1. Cu2SnCl6 [R-3]: r2SCAN+rVV10 mean electron effective mass 0.50 electron masses
2. Al$_{3}$NaRb$_{2}$F$_{12}$ [P2$_{1}$/m]: DFT-r2SCAN mean electron effective mass 0.54 electron masses
3. SrBSe$_{3}$ [P2$_{1}$/c]: r2SCAN+rVV10 mean electron effective mass 0.74 electron masses
4. LuK$_{3}$F$_{6}$ [C2/m]: DFT-r2SCAN mean electron effective mass 0.59 electron masses
5. Er6NiI10 [P-1]: r2SCAN+rVV10 mean electron effective mass 0.73 electron masses
6. KCdPS4 [P21/m]: r2SCAN+rVV10 mean electron effective mass 0.86 electron masses
7. LiTiNiAl [F-43m]: DFT-r2SCAN mean electron effective mass 1.80 electron masses
8. VMg$_{2}$SrF$_{8}$ [Cmmm]: r2SCAN+U mean electron effective mass 0.55 electron masses
9. LaCa$_{3}$As$_{3}$ [P2$_{1}$3]: r2SCAN+rVV10 mean electron effective mass 2.00 electron masses
10. Cu2Al2Te3Se [C2]: r2SCAN+rVV10 mean electron effective mass 0.20 electron masses
11. ZrF$_{4}$ [Ccce]: r2SCAN+rVV10 mean electron effective mass 4.30 electron masses
12. Ba$_{10}$N$_{5}$ClF$_{4}$ [R$\bar{3}$m]: DFT-r2SCAN mean electron effective mass 0.80 electron masses
13. In2VCl2F2 [C2/m]: r2SCAN+U+rVV10 mean electron effective mass 0.65 electron masses
14. CdRaF$_{4}$ [Cmc2$_{1}$]: DFT-r2SCAN mean electron effective mass 0.52 electron masses
15. K2SrBr4 [Pbam]: r2SCAN+rVV10 mean electron effective mass 0.40 electron masses
16. KNaHfF6 [P-31c]: DFT-r2SCAN mean electron effective mass 0.64 electron masses
17. NaFeSe2 [C2/c]: DFT-r2SCAN mean electron effective mass 5.10 electron masses
18. NaCeTiO4 [P4/nmm]: r2SCAN+U mean electron effective mass 1.00 electron masses
19. MoSr$_{3}$O$_{6}$ [P1]: DFT-r2SCAN mean electron effective mass 2.80 electron masses
20. SiI$_{3}$ [R$\bar{3}$]: r2SCAN+rVV10 mean electron effective mass 1.10 electron masses
21. V$_{3}$Zn$_{2}$O$_{8}$ [R$\bar{3}$m]: r2SCAN+U mean electron effective mass 8.50 electron masses
22. CsK2Na3Br6 [C2/m]: r2SCAN+rVV10 mean electron effective mass 0.37 electron masses
23. BiPm$_{2}$K$_{3}$Se$_{6}$ [C2/m]: r2SCAN+rVV10 mean electron effective mass 0.82 electron masses
24. KBaAmWO6 [F-43m]: DFT-r2SCAN mean electron effective mass 2.60 electron masses
25. NpMnSe$_{4}$ [P2/m]: r2SCAN+rVV10 mean electron effective mass 0.56 electron masses
26. BaAg2SnTe3Se [P1]: r2SCAN+rVV10 mean electron effective mass 0.35 electron masses
27. C$_{8}$H$_{7}$N$_{3}$O$_{4}$ [P$\bar{1}$]: r2SCAN+rVV10 mean electron effective mass 5.70 electron masses
28. CdCaBaCl$_{6}$ [P$\bar{3}$1c]: r2SCAN+rVV10 mean electron effective mass 0.65 electron masses
29. C$_{18}$H$_{38}$N$_{4}$O$_{7}$ [C2]: r2SCAN+rVV10 mean electron effective mass 8.60 electron masses
30. MoAgO$_{3}$F [P2$_{1}$/m]: DFT-r2SCAN mean electron effective mass 1.90 electron masses
31. V$_{2}$BaF$_{12}$ [C2]: r2SCAN+rVV10 mean electron effective mass 42.00 electron masses
32. RbLi2Br3 [Immm]: r2SCAN+rVV10 mean electron effective mass 0.37 electron masses